DFT results

r2SCAN+rVV10 predicts that the (130) surface of B2AsP (Pmc21) has a γ_surf of 1.69 J/m2. HSE06 gives Ca9CdO10 (#12) a calculated electronic band gap of 5.09 eV. r²SCAN predicts that LaYCu4 (#71) has a net magnetic moment μ of 0.00 μ_B/atom. r²SCAN gives the (401) surface of Mg5Zn2O7 (C2/m) an ionization potential (IP) of 4.70 eV. r²SCAN gives the (110) surface of Ag20Bi3RuF32 (I-4) (remark: perhaps lowered by a distortion) a γ_surf of 0.42 J/m2. r2SCAN+U+rVV10 gives PbTi3(P2O7)4 (#146) a net magnetic moment μ of 0.00 μ_B/atom. r2SCAN+rVV10 predicts that the (20-1) surface of Cd2Al2Te5 (C2) has a γ_surf of 0.52 J/m2. r²SCAN gives RbNb4O10 (#2) (remark: the magnetic order is undecided) a maximum magnetic moment on an individual atom of 0.11 μB, a μ_0M_s of 0.04 T, a magnitude of the spin polarisation of the Fermi-level density of states of 41 % and an energy change from FM to the most stable non-FM ordering of 3 meV per magnetic atom. r²SCAN predicts that CuMnS2 (#62) has a maximum magnetic moment on an individual atom of 3.62 μB, a μ_0M_s of 0.00 T, a magnitude of the spin polarisation of the Fermi-level density of states of 0.00 % and an energy change from FM to the most stable non-FM ordering of -39 meV per magnetic atom. r²SCAN gives TiTa2Nb2Ni14Te(0 0 1) (#115) (spin-unpolarized) a work function of 4.26 eV. r²SCAN gives Y2ScN3 (P-3m1) a shear modulus μ of 134 GPa and a modulus of elasticity in tension of 322 GPa. r2SCAN+rVV10 predicts that ordered SnSe1.5S0.5 (#59) has a ρ of 4.93 g cm⁻³, a formation energy ΔE_cp relative to the most competing phases of 81 meV atom⁻¹ and a cohesive energy of 3.37 eV atom⁻¹. r²SCAN predicts that Ti4Co2Ge3 (#38) has a mean atomic volume of 14.6 Å³ per atom. r²SCAN gives KLaVO4 (#129) an enthalpy of formation of -2.97 eV atom⁻¹. r²SCAN predicts that neutral V_O in BiIrO4 (#14) (O-rich regime) has a formation energy of 1.90 eV. r²SCAN gives TmFe2Si2 (#139) (remark: 4f moments left out) a maximum magnetic moment on an individual atom of 2.56 μB, a μ_0M_s of 0.76 T, a magnitude of the spin polarisation of the Fermi-level density of states of 7 % and an energy change from FM to the most stable non-FM ordering of 41 meV per magnetic atom.